Computed values

VWS4 (P-6m2, No. 187); GGA-PBE (remark: doubtful: it includes the strain energy of another functional's geometry); E$_f$ -0.92 eV atom⁻¹
LiBe$_2$PbGe (P4/nmm); GGA-PBEsol (remark: doubtful: it includes the strain energy of another functional's geometry); E$_f$ 0.15 eV atom⁻¹